DFT results

Within r2SCAN+rVV10, the reaction HfCp2Me2 → C12H15Hf* + H* (by C-H scission; HfCp2Me2 = bis(cyclopentadienyl)dimethylhafnium) at a full inhibitor layer of butanethiol (bound by BuSH → C4H9S* + ½ H2; 5.7 per nm²), less one molecule per cell, on pristine Ru(0001) (A = 1.57 nm² per cell) (remark: an unconfirmed saddle; the inhibitors move aside, over an unknown barrier) is found to have a TS bond length of the reacting C–H pair of 1.56 Å, a TS bond length of the reacting H–Ru pair of 1.65 Å and a TS bond length of the reacting C–Ru pair of 2.07 Å.
Aniline adsorbed on m-HfO₂(-111) with surface chlorine in both bridging (6.9 nm⁻²) and terminal (2.3 nm⁻²) positions (A = 1.31 nm² per cell) was studied in ωB97M-V//r2SCAN+rVV10 (remark: not checked against measurements; includes the strain of a crowded layer), where its energy of molecular adsorption, with negative values meaning bound equals -0.73 eV.
Within r2SCAN+rVV10, MoCl5 adsorbed on a full inhibitor layer of pinacolborane (bound by HBpin + H* → BC6H12O2* + H2; 2.7 per nm²), less one molecule per cell, on amorphous Al₂O₃ surface with an OH density of 7.2 nm⁻² (A = 1.11 nm² per cell) (remark: one patch of a glass that a learned potential made; the slab has a lower form) is found to have a nearest-neighbour distance from the molecule's Cl to surface H of 2.44 Å, a nearest-neighbour distance from the molecule's Mo to surface O of 2.24 Å, a z-position of the precursor Mo relative to the top heavy atom of the undisturbed layer of -1.3 Å and a net Bader charge of the adsorbed molecule of -0.14 e.
Within transition-state theory on r2SCAN+rVV10, the reaction W(CO)6 → W(CO)5* + CO* at a full inhibitor layer of butanethiol (bound by BuSH → C4H9S* + ½ H2; 6.1 per nm²) on pristine W(110) (1.48 nm² surface unit cell, gas-phase pressure of 10 Pa) (remark: not checked against measurements; from a constrained structure, not a true saddle; other bonds change too; the inhibitors move aside, over an unknown barrier; the top may be a constrained point on the way into the layer; with estimated vibrations) is found to have a log10 of the prefactor of the reaction from the adsorbed state in s⁻¹ at 250 °C of 9.1 and a log10 of the rate constant from the adsorbed state in s⁻¹ at 250 °C of -41.3.
Within r2SCAN+rVV10, the reaction Ru(EtCp)2 → C14H17Ru* + H* (by C-H scission; Ru(EtCp)2 = bis(ethylcyclopentadienyl)ruthenium) at a full inhibitor layer of (dimethylamino)trimethylsilane (bound by SiMe3(NMe2) → SiC5H14N* + ½ H2; 1.9 per nm²), less one molecule per cell, on pristine Cu(110) (A = 1.08 nm² per cell) (remark: not checked against measurements) is found to have a transition-state energy relative to the separated reactants of -0.25 eV, an Ea from the adsorbed state of 1.17 eV, an increase in TS energy caused by the inhibitor, relative to the uninhibited surface, each at its best site of 0.19 eV and a ΔEr for forming the adsorbed products from the non-interacting reactants of -1.44 eV.
Within optB88-vdW//r2SCAN+rVV10, the reaction O-H* + MoO2Cl2 → O-MoO2Cl* + HCl at a full inhibitor layer of benzoic acid (bound by PhCOOH + OH* → C7H5O2* + H2O; 3.4 per nm²) on amorphous SiO₂ surface with an OH density of 4.1 nm⁻² (A = 1.45 nm² per cell) (remark: not checked against measurements; one patch of a glass that a learned potential made; the slab has a lower form) is found to have a transition-state energy relative to the separated reactants of 1.02 eV, an Ea from the adsorbed state of 1.59 eV, a ΔEr for forming the adsorbed products from the non-interacting reactants of 0.91 eV and a net reaction energy with reactants and products at infinite separation of 0.64 eV.
The reaction Ru(dmbd)(CO)3 → Ru(dmbd)(CO)2* + CO (Ru(dmbd)(CO)3 = tricarbonyl(2,3-dimethylbutadiene)ruthenium) on TiN(111) slab with NH groups filling all the positions that would continue the N sublattice (A = 0.93 nm² per cell) was studied in optB88-vdW//r2SCAN+rVV10 (remark: not checked against measurements; a product has no bond to the surface, and might desorb), where its ΔEr for forming the adsorbed products from the non-interacting reactants equals 0.53 eV, its net reaction energy with reactants and products at infinite separation equals 0.80 eV and its ΔE_des (gaseous product) equals 0.28 eV.
The reaction Si-H* + Ru(tmm)(CO)3 → Si-Ru(CO)3(tmm·H)* (Ru(tmm)(CO)3 = tricarbonyl(trimethylenemethane)ruthenium) on β-Si₃N₄(0001) with a mixed termination of Si-H at 6.0 nm⁻² and NH at 6.0 nm⁻² (A = 1.50 nm² per cell) was studied in rev-vdW-DF2//r2SCAN+rVV10 (remark: r2SCAN+rVV10 missed its lab check on barriers; from a constrained structure, not a true saddle), where its Ea from the adsorbed state equals 1.84 eV and its transition-state energy relative to the separated reactants equals 1.38 eV.
The reaction Ru(C6H6)(chd·H)* + H2 → RuH(C6H6)* + chd·H2 on amorphous WO3 with 4.1 OH per nm² (a model of tungsten's native oxide), carrying the product of O-H* + Ru(C6H6)(chd) → O-Ru(C6H6)(chd·H)* (A = 1.46 nm² per cell) was studied in r2SCAN+rVV10 (remark: one patch of a glass that a learned potential made), where its length of the Ru-H bond created by the reaction, measured in the product equals 1.59 Å.
The reaction Ru(tmm)(CO)3 → Ru(tmm)(CO)2* + CO (Ru(tmm)(CO)3 = tricarbonyl(trimethylenemethane)ruthenium) on Si(100)-(2×1) with one Si–NH₂ and one Si–H per dimer and all Si–NH₂ sites along the same edge of the row (1.18 nm² surface unit cell, gas-phase pressure of 10 Pa) was studied in transition-state theory on ωB97M-V//r2SCAN+rVV10 (remark: r2SCAN+rVV10 missed its lab check on sticking probabilities), where its activation energy of the reaction from the adsorbed state, from the local Arrhenius slope at 250 °C equals 1.65 eV, its log10 of the rate constant from the adsorbed state in s⁻¹ at 250 °C equals -2.7, its log kb (base 10, backward reaction, s⁻¹) at 250 °C equals 2.7 and its log10 of the fraction of impinging molecules that react at 250 °C equals -15.6.